Computed values

1. orthorhombic gadolinium indate(001) surface, 8.3 Å film: GGA-PBEsol surface energy γ 1.3 J m⁻²
2. CGa<sub>2</sub>Ta<sub>4</sub>(100) surface (space group Pbam, No. 55), 7.2 Å film: HSE (remark: doubtful: it includes the strain energy of another functional's geometry) surface energy γ 2.5 J m⁻²
3. Ca<sub>4</sub>Ir(001) surface (space group I4<sub>1</sub>/amd, No. 141), 8.1 Å film: r²SCAN surface energy γ 0.5 J m⁻²
4. Mo<sub>3</sub>V<sub>4</sub>(0001) surface (space group R-3m, No. 166), 18.6 Å film: r²SCAN surface energy γ 3.1 J m⁻²